Calculated properties

According to r2SCAN meta-GGA, LaNi₂As₂ (I4/mmm, #139) (biaxial ε_∥ = -0.75%, (001) plane) has a cell volume per atom of 17.4 A^3/atom.